Relaxed structures from a DFT study of a Ga vacancy near the interface of Al2O3 on As-terminated In0.5Ga0.5As(001)

They can include metastable forms and reference structures, such as a clean host or a free molecule. Learned potentials proposed many of the starting structures, and made any amorphous part.

A periodic cell (Al58As56Ga23H4In24O81, net moment 1 μB), relaxed in r2SCAN:
246
Lattice="11.849 0 0 0 11.7451 0 -0.5169 -0.4714 31.2563" pbc="T T T"
As 0.912 0.708 0.233
As 4.116 4.675 0.206
As 7.927 2.048 0.253
As 8.095 7.712 0.268
As 10.61 4.78 0.41
H 5.222 5.697 0.423
As 0.635 6.445 0.512
As 3.447 9.314 0.639
As 9.579 9.671 0.662
In 11.754 2.705 1.597
In 5.763 8.684 1.583
Ga 2.631 11.43 1.617
In 5.692 2.899 1.702
Ga 8.494 11.715 1.771
Ga 2.594 5.657 1.916
Ga 8.977 5.897 1.872
In 11.67 8.566 1.897
As 4.084 1.258 3.034
As 7.353 4.377 3.135
As 10.021 1.353 3.164
As 4.155 7.137 3.202
As 7.218 10.144 3.237
As 1.391 4.056 3.316
As 1.369 10.097 3.313
As 10.109 7.246 3.525
Ga 8.605 2.79 4.65
Ga 2.808 2.655 4.706
In 5.686 5.662 4.729
Ga 2.786 8.602 4.685
In 5.64 11.645 4.688
In 11.563 11.584 4.684
In 11.689 5.593 4.784
Ga 8.62 8.712 4.779
As 1.392 1.23 6.164
As 7.202 1.367 6.218
As 4.121 4.147 6.193
As 9.984 4.196 6.177
As 1.418 7.15 6.161
As 7.261 7.185 6.178
As 4.113 10.104 6.16
As 9.995 10.158 6.202
Ga 8.663 -0.09 7.626
In 11.658 2.755 7.622
Ga 2.773 5.68 7.609
Ga 8.619 5.691 7.63
In 11.597 8.597 7.594
In 5.708 8.664 7.673
Ga 2.69 11.454 7.656
In 5.562 2.748 7.86
As 1.389 4.262 9.044
As 10.102 1.269 9.102
As 4.153 7.113 9.075
As 10.007 7.158 9.09
As 1.344 10.004 9.096
As 7.346 10.159 9.078
As 7.279 4.256 9.155
As 3.867 1.138 9.332
Ga 8.701 2.736 10.49
In -0.17 5.718 10.532
Ga 2.779 8.558 10.511
In 0.06 -0.008 10.613
Ga 8.756 8.753 10.57
In 5.759 11.541 10.618
In 5.681 5.706 10.692
As 2.142 1.616 11.261
As 4.027 4.142 11.946
As 7.326 1.409 12.027
As 10.054 4.22 11.965
As 1.384 7.166 12.023
As 7.363 7.248 11.991
As 4.232 9.939 11.98
As 10.185 10.254 11.996
Ga 2.877 -0.066 13.047
Ga 8.768 -0.019 13.417
Ga 2.798 5.662 13.398
Ga 8.678 5.734 13.407
In 5.76 2.954 13.513
In -0.151 8.703 13.493
In 5.811 8.602 13.622
In 11.455 3.057 13.811
As 4.167 1.251 14.707
As 1.491 10.373 14.674
As 4.017 7.132 14.928
As 10.02 7.157 14.854
As 7.463 10.275 14.867
As 1.485 4.266 15.124
As 7.341 4.443 15.054
As 10.096 1.313 15.155
Ga 2.895 8.958 16.171
In 5.656 -0.183 16.304
Ga 8.82 8.788 16.301
Ga 2.831 2.467 16.381
Ga 8.698 2.968 16.487
In -0.27 5.813 16.477
In -0.019 -0.224 16.556
In 5.532 5.746 16.572
As 0.817 8.038 17.416
As 6.606 7.999 17.5
H 8.429 0.344 17.73
As 4.565 3.529 17.735
As 2.158 0.563 17.79
As 7.321 1.382 17.757
As 4.689 9.645 17.825
As 10.69 9.495 17.881
As 10.017 4.545 18.24
H 1.2 7.781 18.861
Al 3.018 3.968 19.426
O 9.621 -0.232 19.734
O 1.418 4.683 19.745
O 6.894 5.914 19.817
O 0.008 1.976 19.949
Al -0.154 3.765 19.86
Al 6.929 7.863 19.897
Al 8.651 5.73 19.971
Al 1.585 1.072 20.073
Al 7.471 1.766 20.185
O 6.949 9.634 20.185
O 4.529 0.372 20.322
O 8.788 7.506 20.393
Al 10.413 1.066 20.489
O 9.143 2.352 20.515
O 3.833 5.178 20.549
Al 8.344 10.686 20.51
O 2.752 2.514 20.63
Al 5.64 10.843 20.622
O 6.103 2.815 20.705
Al 4.502 1.986 20.759
O 7.141 0.187 20.945
Al 5.488 5.763 20.866
Al 2.142 5.856 21.034
O 5.463 7.531 21.075
O 1.15 -0.097 21.281
O 2.645 7.535 21.4
O 11.159 3.876 21.589
O 8.753 4.976 21.601
O 0.395 6.405 21.593
Al 9.856 8.261 21.658
O -0.295 8.91 21.836
O 9.139 9.887 21.875
Al 9.346 3.338 22.013
Al 4.155 8.332 22.005
O 4.748 10.049 22.011
O 10.507 0.758 22.272
O 6.249 5.147 22.399
Al 1.092 7.87 22.38
Al 0.664 10.42 22.365
O 4.416 2.676 22.495
Al 6.185 3.346 22.459
O 1.998 4.783 22.498
O 7.803 2.569 22.643
Al 0.195 5.006 22.626
Al 2.722 3.221 22.758
Al 7.932 5.913 22.92
O 9.296 7.177 22.985
O 1.946 9.413 23.027
Al 9.745 10.87 23.211
Al 11.421 1.859 23.334
O 1.249 2.437 23.309
Al 4.803 10.989 23.575
O 5.899 0.76 23.738
O 10.109 3.014 23.675
O 4.114 7.728 23.711
O 11.419 10.741 23.814
O 8.482 0.037 24.01
Al 7.481 1.494 24.012
O 3.542 0.524 24.117
O 1.243 7.312 24.081
O 7.099 7.076 24.222
O 6.12 3.163 24.309
O -0.396 5.182 24.315
Al 4.645 1.949 24.434
O 8.319 4.866 24.386
O 6.145 10.023 24.37
O 9.069 9.451 24.526
O 3.231 3.306 24.619
Al 8.82 7.729 24.622
Al 2.592 8.578 24.557
Al 5.404 7.192 24.78
O 3.778 9.976 24.846
Al 9.966 4.305 24.904
O -0.028 1.402 25.011
Al 7.728 10.459 24.96
Al 6.688 4.63 25.113
Al 1.528 2.391 25.214
O 5.125 5.487 25.268
Al 0.825 6.1 25.314
Al -0.126 -0.286 25.398
Al 3.028 -0.294 25.67
O 7.901 1.667 25.809
Al 3.612 4.619 25.812
O 2.48 5.899 25.935
O 1.362 10.738 25.931
O 9.58 6.97 25.956
Al 5.33 9.854 25.989
O 0.981 3.678 26.247
O 2.463 1.302 26.285
O 4.948 1.969 26.26
O 5.336 8.095 26.314
O 2.248 8.436 26.317
O 10.324 0.036 26.484
O 9.863 3.458 26.451
Al 9.533 1.666 26.602
O 7.122 10.256 26.596
Al 6.561 2.324 26.774
O 6.822 4.088 26.759
O 0.305 6.711 26.9
O 4.418 11.108 26.883
Al 10.593 7.545 27.247
O 11.153 9.245 27.266
Al 1.147 9.55 27.339
Al 3.505 2.032 27.54
O 3.519 3.852 27.452
Al 2.152 6.977 27.474
Al 1.105 3.65 27.984
Al 5.212 7.615 28.047
Al 10.634 10.819 27.994
O 3.842 6.519 28.246
Al 9.696 3.702 28.31
Al 7.7 10.01 28.261
O 9.383 1.925 28.373
O 6.903 2.017 28.439
Al 6.759 4.841 28.354
O 6.595 6.577 28.422
O 8.416 8.455 28.375
O 0.477 11.125 28.373
O 1.857 2.124 28.625
O 11.356 4.095 28.692
O 1.686 5.291 28.701
O 1.78 8.439 28.659
O 9.057 11.107 28.726
Al 4.755 11.21 28.651
O 8.468 4.909 28.763
O 10.352 6.749 28.839
O 4.706 9.151 28.787
O 4.459 1.331 28.9
Al 3.622 4.885 28.98
O 6.551 11.162 29.012
Al 8.445 6.85 29.102
Al 8.003 0.797 29.216
O 5.427 4.094 29.225
O 2.982 11.031 29.202
Al 1.555 0.451 29.361
Al -0.079 5.723 29.357
Al 3.063 9.264 29.593
Al 5.669 2.348 29.713
H 9.48 9.419 30.489

A periodic cell (Al58As56Ga23H4In24O81, net moment 1 μB), relaxed in r2SCAN:
246
Lattice="11.849 0 0 0 11.7451 0 -0.5169 -0.4714 31.2563" pbc="T T T"
As 0.95 0.7 0.241
As 4.134 4.66 0.207
As 7.944 2.047 0.252
As 8.127 7.702 0.277
As 10.639 4.773 0.412
H 5.244 5.676 0.429
As 0.657 6.444 0.511
As 3.476 9.305 0.634
As 9.607 9.663 0.668
In 11.801 2.704 1.588
In 5.792 8.672 1.577
Ga 2.654 11.409 1.628
In 5.72 2.881 1.71
Ga 8.514 11.708 1.763
Ga 2.621 5.658 1.914
Ga 9.011 5.886 1.88
In 11.69 8.548 1.915
As 4.115 1.228 3.054
As 10.073 1.337 3.131
As 7.383 4.369 3.135
As 4.183 7.133 3.201
As 7.254 10.12 3.236
As 1.421 4.061 3.321
As 1.405 10.061 3.336
As 10.138 7.224 3.552
Ga 8.679 2.78 4.604
Ga 2.858 2.668 4.694
In 5.715 5.668 4.721
Ga 2.816 8.563 4.723
In 11.573 11.549 4.67
In 5.646 11.567 4.702
In 11.733 5.584 4.82
Ga 8.643 8.692 4.801
As 1.422 1.217 6.119
As 7.303 1.307 6.109
As 4.173 4.146 6.195
As 10.016 4.177 6.19
As 1.48 7.1 6.241
As 7.278 7.172 6.208
As 4.154 10.018 6.233
As 10.038 10.12 6.227
In 11.645 2.661 7.582
Ga 8.66 5.697 7.648
In 11.662 8.587 7.641
Ga 2.72 11.479 7.611
Ga 8.645 11.591 7.612
In 5.783 2.751 7.693
Ga 2.85 5.632 7.694
In 5.697 8.519 7.807
As 4.087 1.235 9.081
As 10.042 1.258 9.072
As 1.375 4.158 9.081
As 10.043 7.153 9.116
As 1.43 10.027 9.123
As 7.304 10.143 9.11
As 7.312 4.272 9.162
As 4.197 6.928 9.322
Ga 8.726 2.781 10.509
In 11.652 11.538 10.512
As 2.893 2.853 10.575
In 11.636 5.681 10.609
Ga 2.802 8.542 10.595
Ga 8.681 8.686 10.582
In 5.769 -0.131 10.653
In 5.653 5.325 11.011
As 1.372 1.393 11.906
As 7.321 1.482 12.04
As 7.283 7.204 11.997
As 4.182 10.053 12.01
As 10.04 4.213 12.063
As 1.391 7.135 12.057
As 10.065 10.175 12.056
In 5.694 3.297 13.216
Ga 2.854 -0.062 13.283
Ga 8.674 5.79 13.438
Ga 8.748 0.046 13.472
In -0.157 8.694 13.523
In -0.144 2.865 13.59
Ga 2.728 5.628 13.552
In 5.781 8.648 13.604
As 4.186 1.513 14.61
As 1.456 10.343 14.782
As 9.996 7.208 14.901
As 7.426 10.321 14.866
As 7.306 4.492 15.036
As 4 7.186 14.957
As 10.143 1.391 15.112
As 1.366 4.292 15.194
In 5.637 -0.031 16.227
Ga 8.795 8.859 16.329
Ga 2.877 8.97 16.276
Ga 2.808 2.588 16.376
Ga 8.692 2.988 16.419
In 11.519 5.848 16.534
In -0.067 -0.164 16.596
In 5.539 5.808 16.582
As 0.784 8.056 17.491
As 6.59 8.077 17.512
H 8.413 0.369 17.692
As 7.328 1.43 17.73
As 4.57 3.582 17.746
As 2.161 0.645 17.752
As 4.718 9.781 17.814
As 10.669 9.546 17.927
As 9.974 4.555 18.257
H 1.131 7.802 18.946
Al 3.008 4.002 19.427
O 9.594 -0.193 19.732
O 1.405 4.711 19.746
O 6.878 5.947 19.815
O 0.005 1.999 19.942
Al -0.168 3.79 19.853
Al 6.918 7.891 19.905
Al 8.633 5.753 19.974
Al 1.591 1.103 20.059
Al 7.467 1.795 20.163
O 6.938 9.656 20.205
O 4.493 0.408 20.326
O 8.774 7.529 20.399
Al 10.407 1.094 20.485
O 9.135 2.377 20.514
Al 8.323 10.718 20.514
O 2.743 2.552 20.649
O 3.821 5.205 20.558
Al 5.607 10.867 20.586
O 6.106 2.847 20.698
Al 4.502 2.024 20.754
O 7.112 0.221 20.915
Al 5.475 5.79 20.869
Al 2.129 5.882 21.038
O 5.448 7.557 21.076
O 1.151 -0.082 21.253
O 2.631 7.56 21.402
O 11.152 3.897 21.587
O 8.744 5 21.605
O 0.383 6.43 21.599
Al 9.848 8.289 21.654
O -0.301 8.938 21.834
O 9.135 9.919 21.871
Al 9.34 3.363 22.011
Al 4.142 8.36 22.004
O 4.732 10.077 21.999
O 10.51 0.782 22.266
O 6.243 5.174 22.4
Al 1.081 7.894 22.384
Al 0.666 10.447 22.352
O 4.42 2.704 22.493
Al 6.186 3.372 22.455
O 1.987 4.804 22.5
O 7.802 2.594 22.645
Al 0.186 5.027 22.626
Al 2.715 3.236 22.729
Al 7.929 5.941 22.922
O 9.298 7.203 22.985
O 1.941 9.438 23.026
Al 9.75 10.897 23.205
Al 11.418 1.883 23.332
O 1.249 2.452 23.302
Al 4.803 11.013 23.562
O 5.898 0.782 23.735
O 10.106 3.037 23.674
O 4.109 7.75 23.709
O 11.425 10.771 23.805
O 8.482 0.061 24.002
Al 7.478 1.517 24.01
O 3.541 0.546 24.11
O 1.237 7.338 24.086
O 7.101 7.105 24.22
O 6.121 3.183 24.309
O -0.398 5.203 24.318
Al 4.643 1.973 24.427
O 8.317 4.892 24.389
O 6.145 10.046 24.36
O 9.075 9.476 24.523
O 3.229 3.324 24.613
Al 8.824 7.755 24.621
Al 2.59 8.602 24.555
Al 5.403 7.212 24.774
O 3.779 9.997 24.84
Al 9.963 4.327 24.903
O -0.029 1.429 25.011
Al 7.729 10.481 24.951
Al 6.687 4.649 25.113
Al 1.535 2.414 25.206
O 5.127 5.507 25.266
Al 0.827 6.117 25.314
Al -0.12 -0.261 25.391
Al 3.03 -0.273 25.663
O 7.904 1.684 25.808
Al 3.612 4.637 25.805
O 2.484 5.92 25.933
O 1.365 10.758 25.928
O 9.583 6.996 25.958
Al 5.332 9.872 25.979
O 0.987 3.699 26.244
O 2.465 1.322 26.281
O 4.95 1.987 26.256
O 5.338 8.114 26.309
O 2.253 8.457 26.317
O 9.865 3.478 26.448
O 10.33 0.053 26.48
Al 9.539 1.683 26.594
O 7.127 10.269 26.588
Al 6.563 2.341 26.772
O 6.824 4.105 26.758
O 0.311 6.726 26.905
O 4.422 11.126 26.877
Al 10.6 7.563 27.248
O 11.16 9.262 27.269
Al 1.154 9.57 27.339
O 3.523 3.869 27.448
Al 3.511 2.049 27.533
Al 2.161 6.997 27.471
Al 1.113 3.663 27.98
Al 5.221 7.631 28.041
Al 10.642 10.837 27.99
O 3.849 6.536 28.245
Al 9.702 3.716 28.305
Al 7.706 10.026 28.253
O 9.389 1.94 28.367
O 6.908 2.037 28.44
Al 6.766 4.857 28.354
O 6.602 6.593 28.422
O 8.418 8.471 28.382
O 0.483 11.144 28.373
O 1.863 2.139 28.624
Al 4.762 11.225 28.643
O 11.363 4.112 28.688
O 1.696 5.302 28.703
O 1.788 8.457 28.658
O 9.064 11.121 28.723
O 8.476 4.922 28.764
O 10.359 6.764 28.84
O 4.718 9.167 28.782
O 4.464 1.347 28.896
Al 3.629 4.899 28.976
O 6.56 11.181 29.003
Al 8.453 6.863 29.102
Al 8.009 0.811 29.207
O 5.433 4.11 29.224
O 2.993 11.043 29.199
Al -0.068 5.738 29.35
Al 1.569 0.464 29.359
Al 3.076 9.277 29.589
Al 5.672 2.363 29.711
H 9.518 9.404 30.496

A periodic cell (Al58As56Ga23H4In24O81, net moment 1 μB), relaxed in r2SCAN:
246
Lattice="11.849 0 0 0 11.7451 0 -0.5169 -0.4714 31.2563" pbc="T T T"
As 0.937 0.721 0.234
As 7.941 2.059 0.242
As 4.13 4.689 0.197
As 8.123 7.724 0.26
As 10.637 4.81 0.401
H 5.233 5.715 0.404
As 0.66 6.477 0.49
As 3.48 9.355 0.643
As 9.605 9.687 0.646
In 11.793 2.736 1.579
In 5.804 8.708 1.557
Ga 2.654 11.46 1.634
Ga 8.52 -0.009 1.75
In 5.721 2.925 1.688
Ga 2.611 5.686 1.898
Ga 9.004 5.92 1.868
In 11.695 8.589 1.885
As 4.106 1.295 3.031
As 10.067 1.375 3.126
As 7.38 4.407 3.122
As 4.172 7.173 3.169
As 7.252 10.161 3.222
As 1.409 4.097 3.309
As 1.385 10.113 3.318
As 10.133 7.273 3.522
Ga 8.673 2.822 4.609
Ga 2.839 2.709 4.704
In 5.711 5.709 4.704
Ga 2.805 8.61 4.689
In 5.653 11.647 4.663
In 11.577 11.61 4.683
In 11.709 5.627 4.796
Ga 8.647 8.738 4.788
As 1.411 1.271 6.133
As 7.296 1.355 6.11
As 4.13 10.117 6.146
As 4.167 4.198 6.173
As 10.009 4.221 6.183
As 1.442 7.163 6.189
As 7.277 7.214 6.179
As 10.027 10.175 6.218
Ga 8.668 -0.08 7.633
In 11.718 2.805 7.639
Ga 8.642 5.724 7.647
In 11.659 8.65 7.641
Ga 2.785 11.581 7.643
In 5.692 2.719 7.724
Ga 2.771 5.656 7.656
In 5.705 8.676 7.685
As 10.075 1.336 9.071
As 1.487 4.183 9.136
As 7.275 4.279 9.126
As 4.129 7.145 9.098
As 10.035 7.189 9.095
As 1.401 10.122 9.099
As 7.312 10.191 9.093
As 3.985 1.346 9.158
Ga 8.715 2.818 10.519
Ga 2.756 8.612 10.545
In -0.152 -0.098 10.581
In 5.7 -0.074 10.602
In -0.174 5.672 10.554
Ga 8.677 8.71 10.602
In 5.604 5.641 10.695
As 1.472 1.424 11.95
As 3.897 4.072 11.92
As 7.332 1.439 12.019
As 10.078 4.214 12.041
As 1.381 7.161 12.02
As 7.282 7.203 11.993
As 4.183 10.048 11.983
As 10.077 10.187 12.041
Ga 2.818 -0.135 13.297
Ga 8.658 5.724 13.409
Ga 8.746 0.011 13.48
In 5.72 2.963 13.489
Ga 2.775 5.63 13.453
In -0.182 8.664 13.508
In -0.118 2.801 13.571
In 5.761 8.638 13.599
As 4.161 1.279 14.77
As 1.433 10.271 14.81
As 4.003 7.137 14.939
As 9.976 7.152 14.871
As 7.422 10.278 14.88
As 7.313 4.431 15.046
As 10.142 1.361 15.118
As 1.41 4.266 15.133
Ga 8.791 8.795 16.317
Ga 2.863 8.88 16.282
In 5.639 -0.177 16.354
Ga 2.785 2.531 16.396
Ga 8.709 2.953 16.445
In 11.543 5.79 16.474
In -0.087 -0.21 16.609
In 5.527 5.74 16.575
As 0.762 7.992 17.493
As 6.591 7.994 17.514
H 8.44 0.339 17.723
As 7.338 1.382 17.748
As 2.128 0.597 17.784
As 4.563 3.523 17.755
As 10.65 9.485 17.924
As 4.685 9.635 17.871
As 9.993 4.528 18.239
H 1.092 7.709 18.947
Al 3.007 3.973 19.43
O 9.608 -0.23 19.739
O 1.407 4.683 19.746
O 6.884 5.909 19.82
Al -0.166 3.764 19.855
Al 6.925 7.857 19.906
O 0.001 1.975 19.961
Al 8.64 5.722 19.967
Al 1.579 1.071 20.08
Al 7.472 1.761 20.175
O 6.945 9.627 20.192
O 4.514 0.378 20.312
O 8.779 7.497 20.398
Al 10.407 1.064 20.493
O 9.139 2.348 20.515
Al 8.332 10.684 20.515
O 3.823 5.179 20.556
Al 5.619 10.836 20.597
Al 4.507 1.995 20.742
O 2.742 2.522 20.662
O 6.111 2.818 20.697
O 7.123 0.186 20.931
Al 5.48 5.759 20.87
Al 2.131 5.858 21.036
O 5.458 7.526 21.082
O 1.15 -0.103 21.284
O 2.636 7.536 21.405
O 11.149 3.879 21.584
O 8.746 4.972 21.599
O 0.387 6.407 21.595
Al 9.852 8.259 21.654
O -0.3 8.91 21.842
O 9.134 9.885 21.876
Al 9.341 3.337 22.01
Al 4.149 8.331 22.003
O 4.734 10.05 22.001
O 10.504 0.751 22.273
O 6.245 5.144 22.402
Al 1.084 7.866 22.39
Al 0.661 10.417 22.368
O 4.425 2.672 22.488
Al 6.187 3.343 22.453
O 1.989 4.776 22.494
O 7.802 2.564 22.641
Al 0.188 5.003 22.622
Al 2.715 3.203 22.709
Al 7.931 5.914 22.915
O 9.299 7.175 22.984
O 1.937 9.408 23.037
Al 9.746 10.867 23.211
Al 11.418 1.854 23.331
O 1.247 2.429 23.297
Al 4.8 10.987 23.565
O 5.897 0.754 23.741
O 10.106 3.009 23.67
O 4.112 7.728 23.71
O 11.419 10.745 23.817
O 8.478 0.034 24.004
Al 7.477 1.491 24.009
O 3.538 0.523 24.106
O 1.244 7.299 24.088
O 7.101 7.076 24.218
O 6.124 3.157 24.307
O -0.4 5.178 24.311
Al 4.64 1.951 24.421
O 8.319 4.866 24.38
O 6.141 10.014 24.358
O 9.068 9.45 24.526
O 3.23 3.304 24.603
Al 8.821 7.728 24.618
Al 2.591 8.571 24.558
Al 5.405 7.192 24.774
O 3.775 9.976 24.842
Al 9.963 4.302 24.895
Al 7.722 10.455 24.95
O -0.027 1.413 25.013
Al 6.689 4.63 25.103
Al 1.537 2.402 25.195
O 5.128 5.486 25.26
Al 0.834 6.07 25.317
Al -0.122 -0.276 25.396
Al 3.026 -0.29 25.661
O 7.905 1.667 25.805
Al 3.616 4.616 25.796
O 2.498 5.907 25.934
O 1.363 10.746 25.935
O 9.579 6.97 25.955
Al 5.325 9.854 25.979
O 0.992 3.703 26.225
O 2.462 1.31 26.273
O 4.947 1.971 26.252
O 5.337 8.096 26.309
O 2.248 8.442 26.319
O 9.868 3.459 26.443
O 10.327 0.037 26.48
Al 9.537 1.667 26.593
O 7.116 10.261 26.587
Al 6.561 2.326 26.761
O 6.826 4.09 26.75
O 0.314 6.7 26.901
O 4.418 11.112 26.874
Al 10.606 7.542 27.233
O 11.158 9.243 27.262
Al 1.151 9.555 27.34
O 3.52 3.854 27.442
Al 3.508 2.034 27.526
Al 2.163 6.982 27.468
Al 1.114 3.656 27.967
Al 5.22 7.618 28.041
Al 10.633 10.816 27.986
O 3.848 6.525 28.247
Al 9.701 3.706 28.297
Al 6.765 4.842 28.345
Al 7.695 10.019 28.252
O 9.386 1.93 28.366
O 6.904 2.022 28.428
O 6.601 6.577 28.417
O 8.404 8.465 28.376
O 0.472 11.124 28.377
O 1.855 2.127 28.61
Al 4.756 11.215 28.64
O 11.363 4.103 28.675
O 1.696 5.29 28.694
O 1.783 8.44 28.66
O 9.056 11.112 28.717
O 8.474 4.91 28.756
O 10.352 6.756 28.827
O 4.713 9.154 28.781
O 4.457 1.335 28.893
Al 3.628 4.887 28.969
O 6.551 11.172 29.006
Al 8.449 6.856 29.087
Al 8.007 0.805 29.202
O 5.43 4.096 29.214
O 2.982 11.032 29.188
Al 1.559 0.455 29.349
Al -0.071 5.732 29.333
Al 3.07 9.268 29.584
Al 5.67 2.351 29.7
H 9.504 9.426 30.471

A periodic cell (Al58As56Ga23H4In24O81, net moment 1 μB), relaxed in r2SCAN:
246
Lattice="11.849 0 0 0 11.7451 0 -0.5169 -0.4714 31.2563" pbc="T T T"
As 0.938 0.704 0.232
As 4.131 4.664 0.204
As 7.96 2.051 0.258
As 8.123 7.709 0.26
As 10.64 4.782 0.405
H 5.239 5.683 0.421
As 0.66 6.455 0.516
As 3.475 9.319 0.635
As 9.607 9.666 0.647
In 11.8 2.713 1.584
In 5.792 8.682 1.567
Ga 2.655 11.428 1.618
In 5.723 2.888 1.704
Ga 8.53 11.711 1.759
Ga 2.617 5.662 1.912
Ga 9.002 5.891 1.863
In 11.684 8.564 1.904
As 4.113 1.253 3.031
As 10.083 1.341 3.124
As 7.387 4.373 3.119
As 4.185 7.137 3.175
As 7.262 10.127 3.217
As 1.417 4.068 3.312
As 1.393 10.088 3.303
As 10.129 7.232 3.525
Ga 8.684 2.781 4.596
Ga 2.854 2.679 4.695
In 5.711 5.665 4.699
Ga 2.804 8.582 4.664
In 5.673 11.613 4.665
In 11.595 11.577 4.677
In 11.709 5.588 4.797
Ga 8.649 8.699 4.785
As 1.428 1.24 6.123
As 7.332 1.315 6.111
As 4.121 10.084 6.123
As 4.185 4.151 6.171
As 10.018 4.163 6.177
As 1.457 7.131 6.165
As 7.281 7.17 6.169
As 10.052 10.129 6.205
In -0.102 2.775 7.624
Ga 2.765 5.615 7.618
Ga 8.646 5.671 7.614
In 5.687 8.633 7.638
In 11.673 8.598 7.621
Ga 2.828 11.577 7.62
Ga 8.712 11.618 7.62
In 5.701 2.651 7.703
As 7.311 10.137 9.035
As 10.131 1.295 9.096
As 1.524 4.138 9.117
As 7.294 4.22 9.108
As 4.133 7.094 9.074
As 10.04 7.125 9.067
As 1.433 10.087 9.074
As 3.975 1.345 9.159
In 5.733 -0.075 10.486
Ga 8.733 2.772 10.506
In -0.151 5.614 10.489
Ga 2.746 8.549 10.503
Ga 8.597 8.593 10.502
In 5.572 5.549 10.645
In 11.608 11.422 10.563
As 3.896 4.02 11.948
As 7.289 7.068 11.95
As 4.318 9.932 11.878
As 7.318 1.418 11.996
As 10.143 4.131 12.025
As 1.354 7.133 11.992
As 9.9 10.069 11.976
As 1.087 0.622 12.699
Ga 3.249 11.526 13.292
Ga 8.69 -0.022 13.435
Ga 2.753 5.617 13.391
Ga 8.697 5.641 13.371
In 11.544 8.607 13.378
In 5.751 2.971 13.463
In 5.85 8.565 13.536
In -0.205 2.754 13.726
As 1.131 10.52 14.509
As 4.27 1.284 14.844
As 3.962 7.199 14.833
As 9.961 7.106 14.854
As 7.41 10.25 14.87
As 7.278 4.468 15.042
As 1.431 4.247 15.126
As 9.966 1.388 15.176
Ga 2.907 8.973 16.183
Ga 8.774 8.764 16.273
In 5.722 -0.183 16.407
Ga 2.77 2.498 16.403
In 11.564 5.781 16.447
Ga 8.614 3.011 16.496
In 5.446 5.794 16.517
In -0.213 -0.129 16.595
As 0.752 8.113 17.284
As 6.571 7.995 17.502
As 2.069 0.524 17.722
As 4.55 3.572 17.699
H 8.474 0.429 17.804
As 7.322 1.415 17.838
As 10.617 9.501 17.848
As 4.665 9.631 17.843
As 10.009 4.569 18.258
H 1.278 7.974 18.702
Al 3.023 3.985 19.411
O 9.65 -0.224 19.755
O 1.422 4.702 19.752
O 6.895 5.935 19.823
O 0.011 1.999 19.945
Al -0.152 3.787 19.869
Al 6.926 7.882 19.9
Al 1.58 1.072 20.024
Al 8.652 5.751 19.978
O 6.956 9.662 20.177
O 4.568 0.372 20.321
Al 7.471 1.786 20.259
O 8.784 7.529 20.401
Al 10.428 1.086 20.506
O 9.153 2.365 20.537
O 2.768 2.489 20.506
Al 8.365 10.699 20.52
O 3.835 5.188 20.55
O 6.078 2.822 20.726
Al 5.678 10.868 20.682
Al 4.481 1.983 20.772
Al 5.486 5.782 20.867
O 7.175 0.195 21.008
Al 2.148 5.866 21.036
O 5.463 7.553 21.078
O 1.154 -0.085 21.256
O 2.649 7.548 21.398
O 11.166 3.89 21.605
O 8.752 4.995 21.61
O 0.399 6.422 21.594
Al 9.864 8.272 21.664
O -0.286 8.927 21.829
O 9.146 9.895 21.887
Al 9.349 3.362 22.027
Al 4.154 8.349 22.013
O 4.762 10.064 22.036
O 10.525 0.779 22.288
O 6.241 5.166 22.402
Al 1.099 7.889 22.376
Al 0.674 10.44 22.355
O 4.374 2.696 22.496
Al 6.162 3.366 22.469
O 2.001 4.81 22.515
O 7.792 2.589 22.638
Al 0.193 5.031 22.636
Al 2.73 3.282 22.873
Al 7.928 5.932 22.927
O 9.308 7.188 22.991
O 1.96 9.433 23.019
Al 9.755 10.879 23.221
O 1.256 2.465 23.349
Al 11.424 1.887 23.352
Al 4.807 11.004 23.598
O 5.899 0.782 23.733
O 10.104 3.037 23.69
O 4.117 7.74 23.715
O 11.431 10.747 23.811
O 8.489 0.051 24.012
Al 7.486 1.506 24.009
O 3.549 0.538 24.14
O 1.244 7.338 24.08
O 7.105 7.105 24.215
O 6.106 3.181 24.309
O -0.391 5.201 24.326
O 8.312 4.883 24.394
O 6.156 10.051 24.386
Al 4.652 1.956 24.463
O 9.081 9.466 24.534
Al 8.829 7.744 24.625
Al 2.596 8.597 24.562
O 3.248 3.328 24.664
Al 5.411 7.209 24.783
Al 9.964 4.334 24.921
O 3.786 9.986 24.856
O -0.034 1.406 25.025
Al 7.743 10.476 24.975
Al 6.687 4.635 25.127
Al 1.515 2.388 25.257
O 5.134 5.507 25.283
Al 0.823 6.135 25.318
Al -0.126 -0.287 25.402
Al 3.035 -0.288 25.689
O 7.905 1.682 25.808
Al 3.625 4.646 25.848
O 2.474 5.908 25.94
O 1.369 10.745 25.929
O 9.589 6.974 25.954
Al 5.345 9.865 26.005
O 2.472 1.307 26.307
O 4.959 1.976 26.278
O 0.976 3.678 26.275
O 5.348 8.107 26.316
O 2.254 8.444 26.321
O 10.321 0.039 26.484
O 9.865 3.473 26.459
Al 9.541 1.678 26.602
O 7.138 10.264 26.608
Al 6.572 2.327 26.793
O 6.825 4.091 26.768
O 0.305 6.734 26.904
O 4.433 11.121 26.89
Al 10.588 7.56 27.257
O 11.159 9.258 27.267
Al 1.153 9.559 27.344
O 3.529 3.863 27.472
Al 2.151 6.985 27.487
Al 3.514 2.042 27.564
Al 1.114 3.661 28.008
Al 5.22 7.621 28.049
Al 10.644 10.831 28
O 3.85 6.524 28.243
Al 9.706 3.706 28.324
Al 7.718 10.011 28.272
O 9.396 1.929 28.373
Al 6.771 4.852 28.361
O 6.606 6.588 28.421
O 8.443 8.455 28.359
O 0.488 11.138 28.367
O 6.917 2.02 28.454
O 1.872 2.136 28.642
O 11.365 4.103 28.706
O 1.691 5.309 28.706
O 1.787 8.449 28.662
O 9.071 11.11 28.737
Al 4.769 11.218 28.66
O 8.479 4.916 28.766
O 10.361 6.755 28.845
O 4.717 9.158 28.783
O 4.476 1.338 28.915
Al 3.635 4.896 28.999
O 6.565 11.161 29.021
Al 8.459 6.857 29.11
Al 8.018 0.798 29.229
O 5.444 4.102 29.232
O 2.993 11.038 29.195
Al 1.568 0.457 29.368
Al -0.074 5.732 29.372
Al 3.074 9.273 29.593
Al 5.684 2.359 29.732
H 9.532 9.396 30.478
